rev-vdW-DF2 gives the Al₂Mo₂Ti(100) surface (P4/mbm) (13.5 Å film) (remark: doubtful: it includes the strain energy of another functional's geometry) a γ_surf of 2.8 J m-2. DFT-HSE06 gives the Co₅IrNi(100) surface (I4mm) (3.8 Å film) a calculated bandgap of 0.0 eV. DFT-r2SCAN predicts that the Ba₅Ca(101̄0) surface (P6̄2m) (12.8 Å film) has a calculated bandgap of 0.0 eV. vdW-DF-cx gives Pd2B (Pnnm) a density of states N(E) averaged over approximately EF ± 0.4 eV of 0.268 states/eV per atom. DFT-r2SCAN predicts that a (0001) film of Rh (about 13 Å thick, with Pd for the outermost Rh) has a workfunction of 5.1 eV. DFT-r2SCAN predicts that the Cl₆K₂S(001) surface (C2/m) (11.1 Å film) has an EA of 4.2 eV. TASK gives an atomically thin sheet of MnSe₄Sn (P2/m) (3 layers) a total magnetic moment per atom of 0.5 μ_B/atom. PET-OMAD-S (machine-learned potential) predicts that the AlGa₃N₂P₂(112̄0) surface (R3m) (5.3 Å film) has a γ_surf of 0.8 J m-2.